First-principles data

At the r2SCAN+rVV10 level, Ag(O2)F (Cmcm) shows an E_above_hull of 70 meV per atom, an atomisation energy per atom of 2.99 eV atom⁻¹ and a ρ_calc of 5.09 g/cc.
At the r2SCAN+rVV10 level, C13H21Cl2FN2Pd (P-1) shows an E_above_hull of 225 meV per atom, an atomisation energy per atom of 4.34 eV atom⁻¹ and a ρ_calc of 1.78 g/cc.
According to r2SCAN, MnAg4Y3S8 (C2/m) has an E_above_hull of 55 meV per atom, an atomisation energy per atom of 4.44 eV atom⁻¹ and a ρ_calc of 5.00 g/cc.
According to r2SCAN+U, Cu2Ag3F7 (I4/mmm) has an E_above_hull of 51 meV per atom and a ρ_calc of 6.13 g/cc.